Computed values

Al2Ru(110) surface (space group Fm-3m), 6.1 Å film; optB88-vdW; work function 4.71 eV
W2SiGe3 (space group Amm2), (010) surface, 9.4 Å film; LDA; work function 4.70 eV